First-principles data

formula & case & theory & remark & result \\
\hline
bare Ru(0001) & ordered monolayer of the amine C4H11N (R-NH2 → RNH2*, R = butyl), 5.29 molecules per nm², 1 per cell & optB88-vdW on rev-vdW-DF2 geometries & this kind of calculation missed its lab check; such changes were mostly too negative; noisy by about 0.05 eV & Φ_coated − Φ_uncoated -3.16 eV \\
low-cristobalite SiO₂ (101) facet terminated by single silanols at 4.9/nm² & O atom (in C2F3O2; bonded to C, and to Si of the surface) of the adsorbed product of the step OH* + CF3COOH → O2CCF3* + H2O, areal coverage of 0.61 per square nanometer & HSE06 ΔSCF on r2SCAN+rVV10 geometries & its lab check passed, but had no case like this; the product may have lower forms & binding energy Eb of the oxygen 1s level with respect to the vacuum level of the surface without adsorbates (calibrated to one measured line) 539.57 eV; O 1s CLS relative to the substrate component 1.61 eV \\
TiO₂ in the anatase structure with Ti-site substitution of 6 Sn per 8 f.u. & disorder modeled by one quasirandom cell (C2/m), optimized at zero stress, ideal anatase cell axes with b ≥ a, monodomain, 0 K, strain held constant & r2SCAN+rVV10 with PBEsol's Born charges and ε∞ & this method missed its lab check & average static dielectric constant 13.2; a-axis static dielectric constant 13.8; static dielectric constant along b 14.6; zero-frequency relative permittivity for E ∥ c 11.1 \\
O vacancy near the interfaces of HfO₂ over SiO₂ on Si(001) & 0.3 Å into the Si from interface 1, the upper (001) face of Si against SiO2, total charge 0, reaction: Si-Si + H2O → Si-OH + H-Si & HSE06 + transition-state theory with a kT/h prefactor & one path at one site in one model; not checked against measurements & log10 of the zero-point-energy-corrected forward reaction frequency in Hz (s⁻¹) at 125 °C -27.0; log10 of the zero-point-energy-corrected forward reaction frequency in Hz (s⁻¹) at 400 °C -10.4; decadic logarithm of the ZPVE-corrected rate constant of the reverse reaction in s⁻¹ at 125 °C -7.1; decadic logarithm of the ZPVE-corrected rate constant of the reverse reaction in s⁻¹ at 400 °C 1.3 \\
amorphous HfO₂ with 6.7 OH/nm² & reaction O-H* + Hf(MeCp)2Me(OMe) → O-Hf(MeCp)2Me* + MeOH (Hf(MeCp)2Me(OMe) = methoxo(methyl)bis(methylcyclopentadienyl)hafnium) at a full inhibitor layer of butanethiol (bound by BuSH + OH* → C4H9S* + H2O; 3.3 per nm²), less one molecule per cell,, lateral cell area 1.19 nm², under 10 Pa of gas & transition-state theory on rev-vdW-DF2//r2SCAN+rVV10 & not checked against measurements; one patch of a glass that a learned potential made; with estimated vibrations & Arrhenius activation energy of the reaction from the adsorbed state at 250 °C 0.44 eV; log10[k(250 °C)/s⁻¹] for the adsorbed precursor state reacting 6.1; base-10 logarithm of the reverse rate coefficient in s⁻¹ at 250 °C 10.2; Arrhenius activation energy of the gaseous product's desorption step, 250 °C 0.48 eV; base-10 logarithm of the product desorption rate constant in s⁻¹ at 250 °C 11.0; log10 of the reactive sticking probability at 250 °C -5.8 \\
amorphous In-Ga-Zn oxide (In:Ga:Zn = 2:1:1) & O atom (bonded to 2 Ga and 1 Zn at 1.84 to 1.97 Å), defect-free, quenched sample 1 & HSE06 on r2SCAN geometries & such values missed their lab check; a learned potential made the glass & ¹⁷O quadrupolar coupling constant C_Q 3.97 MHz \\
CH₃NH/TiSi(210) (Si termination, lattice parameters b < c < a) & - & optB88-vdW//rev-vdW-DF2 & the same calculation in rev-vdW-DF2 missed its lab check & formation energy relative to CH₄(g), NH₃(g) and H₂(g) 0.09 eV \\
silicon (100) surface in the 2×1 reconstruction with one hydrogen atom at each end of every dimer & etch step (*Si)2(*SiH)SiI + HI(g) → (*Si)2SiI2 + *SiH2 (HI breaking the Si-Si dimer bond), 1.18 nm² surface cell & HSE06-D3(BJ)//r2SCAN+rVV10 & its k-points omit Γ, so the gap may be too wide & calculated Eg of the thin slab before reaction, surface states included 2.11 eV; highest occupied level of the slab relative to the vacuum level before reaction -5.70 eV; slab conduction band minimum (CBM) including surface states, relative to vacuum, before reaction -3.59 eV; calculated band gap Eg of the thin slab after reaction (surface states included, any gas-phase product removed) 2.17 eV; vacuum-referenced energy of the slab's highest occupied state after reaction and desorption of any volatile product -5.60 eV; lowest unoccupied energy level of the slab relative to vacuum after the reaction step and removal of any gaseous product -3.43 eV \\